Calculated properties

crystal  case  theory  remark  result
unpassivated Si(100) reconstructed into asymmetric dimers with p(2×2) periodicity  band of the umbrella of CH3 bonded to N (mixed with the antisymmetric deformation of CH3 bonded to Si; 2 modes per cell) at the reacting site after the step SiMe3(NMe2) → SiMe3* + NMe2*, 1.2 nm² cell  DFT (PBEsol)  not checked against measurements; the product may have lower forms; rough, from few k-points  sum of the two in-plane components of the infrared intensity per cell 45 km/mol
α-cristobalite SiO2(101) with 4.9 single silanols per nm²  band of the antisymmetric deformation of CH3 bonded to O (6 modes per cell) at the reacting site after the step O-H* + Hf(OMe)4 → O-Hf(OMe)3* + MeOH, 1.6 nm² cell  r2SCAN+rVV10  not checked against measurements; the product may have lower forms  infrared band strength per cell for out-of-plane polarisation 8.6 km/mol